hybrid DFT (HSE06) predicts that B2 CoFe has an electronic DOS in a window of about ±0.4 eV centered on the Fermi energy of 0.143 states/eV per atom, a spin polarisation near the Fermi level of 62.08 % and a largest atomic spin magnetic moment of 3.341 μ_B. Experiment gives CoFe (Pm-3m) an ordered moment of 2.9 μB (for Fe).
DFT (r2SCAN) predicts that neutral antisite platinum on the titanium sublattice in TiMo$_{5}$PtAl (Pmm2) (32-atom supercell) has an electronic DOS in a window of about ±0.4 eV centered on the Fermi energy of 0.764 states/eV per atom.
SevenNet-0 (machine-learned potential) gives TaMo6 (I4/mmm) an average volume per atom of 16.3 Å³/atom.
DFT-PBEsol predicts that Y$_{3}$Ag$_{2}$Si$_{4}$ (C2/m) has an average volume per atom of 19.5 Å³/atom.
DFT (LDA) gives a neutral Ag interstitial in RbAgPtF6 (P312) (27-atom cell) (remark: doubtful: it relaxed to a cell whose proportions differ from the given one's by over 8%) a total magnetization of the cell of 0.339 μ_B and a largest atomic spin magnetic moment of 0.059 μ_B.
GAM predicts that Fe$_{2}$Al(001) (I4$_{1}$/amd) (22.3 Å slab) has a magnetic moment per atom of 1.62 μB per atom.
hybrid DFT (HSE06) predicts that the (10-10) surface of LuIrAl (P-62m) (12.0 Å film) has a calculated energy band gap of 0.00 eV.
WC predicts that Cu$_{3}$Si (Pm$\bar{3}$m) has an electronic DOS in a window of about ±0.2 eV centered on the Fermi energy of 0.279 states/eV per atom and a ⟨v$_{F}$⟩ of 10.08 10⁵ m/s.
OFR2 predicts that a neutral cadmium-site vacancy (site 1 of 2) in Cd$_{2}$Zn$_{5}$Te$_{7}$ (R3m) (42-atom simulation cell, with respect to the elemental phases) (remark: doubtful: it includes the strain energy of another functional's geometry) has a formation enthalpy of 2.39 eV.
DFT (r2SCAN) predicts that a (100) film of SrZn2As2 (about 8 Å thick (on the ordered crystal's own axes), with P for the outermost As) has an EA of 3.36 eV.
DFT (LDA) gives Pd$_{5}$Ag$_{2}$Bi (C2/m) an electronic DOS in a window of about ±0.4 eV centered on the Fermi energy of 0.459 states/eV per atom.
DFT-PBEsol predicts that SrNiTeO$_{6}$(11$\bar{2}$0) (P312) (10.0 Å slab) (remark: doubtful: the cells may be in different spin or electronic states, so their differences needn't come from the stated change) has an EA of 5.91 eV.
SCAN+rVV10 gives Cu2CdGeS4 (I-42m) an optical absorption threshold at 10 per micron of 1.827 eV, a reflectance (589 nm) of 28.37 %, a refractive index at a wavelength of 589 nm of 3.016, an absorption index k at 589 nm of 0.845, a refractive index at a wavelength of 193 nm of 2.189 and an absorption index k at 193 nm of 1.467.
r2SCAN+rVV10 predicts that the neutral oxygen interstitial in WC-type ZrSe (P$\bar{6}$m2) (54-atom supercell, Se-rich conditions) has a formation enthalpy of -4.10 eV.
optB88-vdW gives KIrS$_{2}$(11$\bar{2}$0) (P$\bar{3}$m1) (14.7 Å slab) an EA of 3.04 eV.
DFT-PBEsol predicts that Hf$_{4}$Zr$_{2}$CO$_{2}$ (C2/m) has a bulk modulus B$_{0}$ of 178 GPa.
DFT-PBEsol predicts that tetragonal perovskite SrNbO$_{3}$(100) (I4/mcm) (8.5 Å slab) has a surface energy γ of 1.39 J/m^2.
DFT-PBEsol gives Ta4CoIr3Ge4 (R3m) an excess enthalpy over a mechanical mixture of P$\bar{4}$3m TaCoGe and P$\bar{4}$3m TaIrGe of 12.30 meV/atom.
hybrid DFT (HSE06) predicts that MnFe$_{2}$Pt (I4/mmm) (remark: not the ground state; doubtful: it includes the strain energy of another functional's geometry) has an E$_{f}$ of -0.18 eV per atom.
CAM-B3LYP predicts that ordered Cs$_{0.4}$Li$_{0.6}$Br (C2/m) has a calculated widest band gap in the vicinity of the Fermi level of 8.449 eV and a calculated energy gap between occupied and unoccupied states of 8.449 eV.
r2SCAN+D3(BJ) gives TiMoSe$_{3}$Te (P3m1) an a-axis lattice constant of 3.451 angstrom and a lattice parameter c of 13.01 angstrom.
HSE06+D3(BJ) gives a 2D sheet of Ti$_{2}$Sn$_{3}$S$_{4}$Se$_{6}$ (Cm) (2-layer stack) (remark: doubtful) an ionisation energy of 6.34 eV.
DFT (r2SCAN) predicts that PdPtS4 (Fdd2) has an E$_{f}$ of -0.22 eV per atom.
rVV10 gives PtPd$_{3}$(11$\bar{2}$0) (P$\bar{6}$m2) (8.2 Å slab) a calculated energy band gap of 0.00 eV.